Compound; Space group; Theory; Result
HgNa2Pb; Cmcm, no. 63; r2SCAN meta-GGA; N(E_F) including spin-orbit coupling 0.18 per eV per atom
AgAu4Bi; F-43m, no. 216; r2SCAN meta-GGA; "unscreened Drude plasma energy 3.65 eV; lowest plasmon energy ħω_pl 10.28 eV; −Re(ε)/Im(ε) at a wavelength of 633 nm 0.13; total solar absorptance of an opaque surface 37 %; visible light transmittance of a 10 nm film 28 %; mean imaginary part of the interband dielectric function from 800 to 2500 nm 56"